Simulation summary

Formula	Symmetry	System	Theory	Remark	Lowest eigenvalue of the saddle-point elastic dipole tensor relative to the orientation-averaged ground state (positive for lattice expansion) [eV]	Intermediate principal component of the activation elastic dipole, saddle point minus orientation-averaged ground state (positive if it expands the crystal) [eV]	Highest principal value of the activation elastic dipole tensor (saddle point minus orientation-averaged ground state, positive for expansion) [eV]
Si-I	-	migration of the Ar interstitial, path: the lowest for long-range travel, charge 0	PBEsol	a rival form or path lies close; the same calculation in r2SCAN missed its lab check	-13.9	6.5	6.5
MgO	Fm-3m	B migration by the interstitial mechanism, path: the lowest for long-range travel, charge -1	HSE06	the supercell may bias an open shell's anisotropy; not checked against measurements	-8.7	1.9	14.5
Si2N2O	No. 36	migration of the P interstitial, path: the lowest for long-range travel along one line, charge -1	PBEsol	not checked against measurements	-6.3	-4.5	1.2
fluorite-type CoSi2	No. 225	vacancy-mediated Pt diffusion on the Co sublattice, path: the lowest for long-range travel	RPBE	a rival form or path lies close; not checked against measurements	5.4	6.4	10.8
tetragonal GeO2	-	migration of the Cu interstitial, path: the lowest for long-range travel along one line, charge +2	r²SCAN	the supercell may bias an open shell's anisotropy; not checked against measurements	-0.8	1.0	1.0
cubic In2O3	-	vacancy-mediated Mg diffusion on the In sublattice, path: the lowest for long-range travel, charge -4	PBEsol	the pair may not be bound; a rival form or path lies close; not checked against measurements	-3.6	0.0	11.5
cubic Sc2O3	No. 206	vacancy-mediated Cl diffusion on the O sublattice, path: the lowest for long-range travel, charge +3	PBEsol	a rival form or path lies close; not checked against measurements	-3.0	-0.7	15.3
diamond (C)	-	migration of the Co interstitial, path: the lowest for long-range travel, charge +1	r²SCAN	a rival form or path lies close; this method missed its lab check	-17.1	12.8	14.2
zinc-blende GaAs	F-43m	Mn migration by the interstitial mechanism, path: the lowest for long-range travel, charge +2	PBEsol	the same calculation in r2SCAN missed its lab check	1.2	2.1	2.1
wurtzite GaN	P63mc	Ge migration by the vacancy mechanism, path: the lowest for long-range travel within one plane, on Ga's site, paired with a vacancy of Ga, charge -2	PBEsol	a rival form or path lies close; not checked against measurements	-12.4	-5.7	4.3
tetragonal rutile SnO2	-	vacancy-mediated W diffusion on the Sn sublattice, path: the lowest for long-range travel along one line, charge -2	PBEsol	not checked against measurements	-9.9	-8.1	19.2
α-Al2O3	R-3c	Ag migration by the interstitial mechanism, path: the lowest for long-range travel, charge +2	HSE06	a rival form or path lies close; the supercell may bias an open shell's anisotropy; not checked against measurements	-1.1	4.0	19.6
4H-SiC	-	vacancy-mediated N diffusion on the Si sublattice, path: the lowest for long-range travel within one plane, charge -2	r²SCAN	the supercell may bias an open shell's anisotropy; not checked against measurements	-9.9	12.5	30.9
Ta	Im-3m	C migration by the interstitial mechanism, path: the lowest for long-range travel	PBEsol	this method missed its lab check	-4.3	4.0	4.0
HfO2	No. 29	migration of the C interstitial, path: the lowest for long-range travel along one line, charge -2	PBEsol	a rival form or path lies close; not checked against measurements	-2.5	3.6	16.7
wurtzite AlN	P63mc	He migration by the interstitial mechanism, path: the lowest for long-range travel along one line, charge 0	r²SCAN	not checked against measurements	-2.9	5.8	5.8
hcp Co	-	migration of the F interstitial, path: the lowest for long-range travel	PBEsol	a rival form or path lies close; the same calculation in RPBE missed its lab check	-3.9	1.1	2.4
B31 NiSi	-	vacancy-mediated Mo diffusion on the Ni sublattice, path: the lowest for long-range travel along one line	r²SCAN	a rival form or path lies close; not checked against measurements	3.3	10.9	15.4
CuAu-I ordered InGaAs2	P-4m2	Cr migration by the interstitial mechanism, an ordered alloy, path: the lowest for long-range travel within one plane, charge +1	HSE06	a rival form or path lies close; not checked against measurements	0.2	1.7	3.9
Ni	Fm-3m	Ni migration by the vacancy mechanism, path: a nearest-neighbour hop	RPBE	this method missed its lab check	-0.4	-0.4	7.3
zincblende Si0.5Ge0.5	No. 216	migration of the S interstitial, an ordered alloy, path: the lowest for long-range travel, charge 0	PBEsol	a rival form or path lies close; not checked against measurements	-7.9	-2.2	10.1
wurtzite BeO	P63mc	Cu migration by the vacancy mechanism, path: the lowest for long-range travel within one plane, on Be's site, paired with a vacancy of Be, charge -2	r²SCAN	a rival form or path lies close; the supercell may bias an open shell's anisotropy; not checked against measurements	-5.1	-3.3	9.0
monoclinic ZrO2	-	vacancy-mediated Sn diffusion on the Zr sublattice, path: the lowest for long-range travel along one line, charge -4	r²SCAN	a rival form or path lies close; not checked against measurements	-12.4	1.8	6.5
wurtzite ZnO	No. 186	vacancy-mediated Cu diffusion on the Zn sublattice, path: the lowest for long-range travel within one plane, charge -2	HSE06	a rival form or path lies close; the supercell may bias an open shell's anisotropy; not checked against measurements	-11.0	-3.8	0.1